Computed values

Formula & Symmetry & Method & Result \\
\hline
scandium tungsten molybdenum oxide ScWMoO$_{6}$ & P$\bar{3}$1c & r²SCAN+U & m* of holes parallel to the (001) plane 6.3 m0; c-axis hole mass m$_{h}$,c 16 m0 \\
PbPrO$_{2}$Cl & P2$_{1}$/m & r2SCAN & hole mass 4° off the a-axis 1.2 m0; hole effective mass along b 3.0 m0; effective mass of holes at 4° to the ab-plane normal 5.4 m0 \\
lithium chromate(V) & P2$_{1}$2$_{1}$2$_{1}$ & r²SCAN+U & a-axis hole mass m$_{h}$,a 5.1 m0; c-axis hole mass m$_{h}$,c 38 m0 \\
URb$_{2}$Cl$_{5}$F & Cm & r²SCAN+U & hole effective mass along b 15 m0; m* of holes at 5° from the normal to (100) 42 m0 \\
sodium lanthanum aluminum sulfide NaLa$_{2}$AlS$_{5}$ & Cmc2$_{1}$ & r2SCAN & hole effective mass along b 0.35 m0; c-axis hole mass m$_{h}$,c 1.7 m0; a-axis hole mass m$_{h}$,a 2.1 m0 \\
potassium bismuth oxide KBiO$_{2}$ & C2/c & r2SCAN & m* of holes at 8° from the normal to (100) 0.67 m0; hole effective mass along b 1.9 m0; hole effective mass at 8° from the c axis 4.5 m0 \\
mercury tin chloride HgSnCl$_{4}$ & C2/c & r²SCAN+rVV10 & hole mass 19° off the a-axis 2.4 m0; hole effective mass along b 5.9 m0; effective mass of holes at 19° to the ab-plane normal 7.3 m0 \\
Na$_{3}$Ca$_{2}$SbO$_{6}$ & Fddd & r2SCAN & c-axis hole mass m$_{h}$,c 2.8 m0; a-axis hole mass m$_{h}$,a 3.5 m0; hole effective mass along b 10 m0 \\